B2 TiRe, Si in dilute solid solution
functional: r²SCAN
remark: it replaces Re; with a chemical potential of -0.52 eV for the replaced atom
heat of solution from its element: -1.44 eV

Co2Al5 (P63/mmc), dilute Cu solute
functional: r²SCAN
remark: it replaces Co; with a chemical potential of -1.24 eV for the replaced atom
heat of solution from its element: -0.20 eV

Y₅In₂Bi₂ (Cmce, #64), Zr in dilute solid solution
functional: r²SCAN+rVV10
remark: it replaces Y; with a chemical potential of -0.63 eV for the replaced atom
heat of solution from its element: 0.02 eV

HoMn4Al8 (I4/mmm), dilute Sn solute
functional: r²SCAN
remark: it replaces Al; with a chemical potential of -0.23 eV for the replaced atom
heat of solution from its element: 0.48 eV

ordered TiGe₀.₇₅Si₀.₂₅ (P2₁/m, #11), Ga in dilute solid solution
functional: r²SCAN
remark: it replaces Ge; with a chemical potential of 0.0 eV for the replaced atom
heat of solution from its element: 0.03 eV

ordered TiGe₀.₂₅Si₁.₇₅ (I2₁2₁2₁, #24), dilute B_Si defect
functional: r²SCAN
remark: with a chemical potential of -0.05 eV for the replaced atom
heat of solution from its element: 1.66 eV

α-titanium (P6₃/mmc, #194), Fe in dilute solid solution
functional: r²SCAN
remark: it replaces Ti
heat of solution from its element: 0.47 eV
heat of solution at saturation: 0.93 eV
change of volume: -5.2 Å³ per solute atom
solute moment: 3.0 μB

Cu₂GeS₃ (copper germanium sulphide) (Imm2, #44), Co in dilute solid solution
functional: r²SCAN
remark: it replaces Ge; with a chemical potential of 0.0 eV for the replaced atom
heat of solution from its element: -0.25 eV

Pd₄S (tetrapalladium sulfide) (P4̄2₁c, #114), Cu in dilute solid solution
functional: r²SCAN
remark: it replaces Pd; with a chemical potential of -0.01 eV for the replaced atom
heat of solution from its element: 0.10 eV

Ni₂HfSb (P6₃/mmc, #194), Pt in dilute solid solution
functional: r²SCAN
remark: it replaces Ni; with a chemical potential of -0.07 eV for the replaced atom
heat of solution from its element: -0.50 eV

rock-salt zirconium(IV) carbide (Fm3̄m, #225), Cu in dilute solid solution
functional: r²SCAN
remark: it replaces C; with a chemical potential of -1.29 eV for the replaced atom
heat of solution from its element: 1.91 eV

ZrCu₄Ag (F4̄3m, #216), Si in dilute solid solution
functional: r²SCAN
remark: it replaces Cu; with a chemical potential of -0.18 eV for the replaced atom
heat of solution from its element: -1.04 eV